DFT results

## amorphous Ta2O5 with 4.7 OH per nm², tricarbonyl(trimethylenemethane)ruthenium adsorbed on a full inhibitor layer of aniline (bound by aniline + OH* → C6H6N* + H2O; 3.9 per nm²), 1.27 nm² cell, gas at 10 Pa
transition-state theory on HSE06-D3(BJ)//r2SCAN+rVV10 results
remark: not checked against measurements; one patch of a glass that a learned potential made; the slab has a lower form; with estimated vibrations
base-10 logarithm of the equilibrium fractional coverage of the intact adsorbate at 250 °C, without reactions: -9.1

## Ru(0001) (clean surface), tetrakis(tert-butoxo)hafnium adsorbed on a full inhibitor layer of pyridine (bound by pyridine → pyridine*; 2.5 per nm²), supercell area 1.57 nm², p_gas = 10 Pa
transition-state theory on optB88-vdW//r2SCAN+rVV10 results
remark: not checked against measurements; with estimated vibrations
base-10 logarithm of the equilibrium fractional coverage of the intact adsorbate at 250 °C, without reactions: -4.4

## OH-terminated amorphous SiO2 (4.1 OH nm⁻²), pentakis(dimethylamido)tantalum adsorbed on a full inhibitor layer of bis(dimethylamino)dimethylsilane (bound by SiMe2(NMe2)2 + H* → SiC4H12N* + C2H7N; 2.1 per nm²), supercell area 1.45 nm², p_gas = 10 Pa
transition-state theory on optB88-vdW//r2SCAN+rVV10 results
remark: not checked against measurements; one patch of a glass that a learned potential made; the slab has a lower form; with estimated vibrations
base-10 logarithm of the equilibrium fractional coverage of the intact adsorbate at 250 °C, without reactions: -5.6

## bare TiN(100), MoO2Cl2 adsorbed on a full inhibitor layer of acetic acid (bound by AcOH → C2H3O2* + ½ H2; 5.6 per nm²), 1.78 nm² cell, gas at 10 Pa
transition-state theory on rev-vdW-DF2//r2SCAN+rVV10 results
remark: not checked against measurements; the adsorbed precursor is ionized, so this holds only at about one per cell; with estimated vibrations
base-10 logarithm of the equilibrium fractional coverage of the intact adsorbate at 400 °C, without reactions: -8.8

## OH-terminated amorphous HfO2 (6.7 OH nm⁻²), (cyclopentadienyl)tris(dimethylamido)hafnium adsorbed on a full inhibitor layer of ethanol (bound by EtOH + OH* → C2H5O* + H2O; 5.9 per nm²), less one molecule per cell,, supercell area 1.19 nm², p_gas = 10 Pa
transition-state theory on optB88-vdW//r2SCAN+rVV10 results
remark: not checked against measurements; one patch of a glass that a learned potential made; with estimated vibrations
base-10 logarithm of the equilibrium fractional coverage of the intact adsorbate at 250 °C, without reactions: -4.6

## W(110) (clean surface), HfCl4 adsorbed on a full inhibitor layer of (dimethylamino)dimethyl(octyl)silane (bound by SiMe2(nOct)(NMe2) → SiC11H26N* + CH3*; 1.3 per nm²), less one molecule per cell,, supercell area 1.48 nm², p_gas = 10 Pa
transition-state theory on r2SCAN+rVV10 results
remark: not checked against measurements; with estimated vibrations
base-10 logarithm of the equilibrium fractional coverage of the intact adsorbate at 250 °C, without reactions: 0.0

## NH2/NH-terminated amorphous Si3N4 (4.3 NH2/nm², 4.3 NH/nm²), methanethiol adsorbed, supercell area 1.16 nm², p_gas = 10 Pa
transition-state theory on r2SCAN+rVV10 results
remark: not checked against measurements; one patch of a glass that a learned potential made; the slab has a lower form
base-10 logarithm of the equilibrium fractional coverage of the intact adsorbate at 250 °C, without reactions: -6.5

## OH-terminated amorphous Al2O3 (7.2 OH nm⁻²), MoCl5 adsorbed on a full inhibitor layer of methanesulfonic acid (bound by MeSO3H + OH* → CH3SO3* + H2O; 3.6 per nm²), supercell area 1.11 nm², p_gas = 10 Pa
transition-state theory on rev-vdW-DF2//r2SCAN+rVV10 results
remark: not checked against measurements; one patch of a glass that a learned potential made; the slab has a lower form; with estimated vibrations
base-10 logarithm of the equilibrium fractional coverage of the intact adsorbate at 400 °C, without reactions: -9.7

## OH-terminated amorphous TiO2 (4.1 OH nm⁻²), H2O adsorbed on a full inhibitor layer of aniline (bound by aniline + OH* → C6H6N* + H2O; 2.7 per nm²), supercell area 1.46 nm², p_gas = 10 Pa
transition-state theory on HSE06-D3(BJ)//r2SCAN+rVV10 results
remark: r2SCAN+rVV10 missed its lab check on layers' densities and losses; one patch of a glass that a learned potential made
base-10 logarithm of the equilibrium fractional coverage of the intact adsorbate at 250 °C, without reactions: -6.5

## Cu(111) (clean surface), tetrakis(dimethylamido)hafnium adsorbed on a full inhibitor layer of 2,2,6,6-tetramethyl-3,5-heptanedione (enol) (bound by Hthd → C11H19O2* + ½ H2; 1.3 per nm²), supercell area 1.48 nm², p_gas = 10 Pa
transition-state theory on rev-vdW-DF2//r2SCAN+rVV10 results
remark: not checked against measurements; the inhibitors move aside, over an unknown barrier; with estimated vibrations
base-10 logarithm of the equilibrium fractional coverage of the intact adsorbate at 250 °C, without reactions: -8.1

## Co(0001) (clean surface), MoCl5 adsorbed on a full inhibitor layer of bis(dimethylamino)dimethylsilane (bound by SiMe2(NMe2)2 → SiC6H17N2* + ½ H2; 0.7 per nm²), supercell area 1.47 nm², p_gas = 10 Pa
transition-state theory on optB88-vdW//r2SCAN+rVV10 results
remark: not checked against measurements; its electronic state is in doubt; the inhibitors move aside, over an unknown barrier; with estimated vibrations
base-10 logarithm of the equilibrium fractional coverage of the intact adsorbate at 400 °C, without reactions: 0.0

## chlorine-passivated Si0.5Ge0.5(100)-(2×1) surface with a single Cl on every dimer atom, GeH4 adsorbed, supercell area 1.22 nm², p_gas = 10 Pa
transition-state theory on HSE06-D3(BJ)//r2SCAN+rVV10 results
remark: not checked against measurements; one random arrangement of the alloy
base-10 logarithm of the equilibrium fractional coverage of the intact adsorbate at 250 °C, without reactions: -8.1